First-principles data

According to mTASK, AuNi5Se8 (space group No. 119) has a D(E) averaged from about 0.4 eV below to about 0.4 eV above E_F of 0.555 states/eV per atom.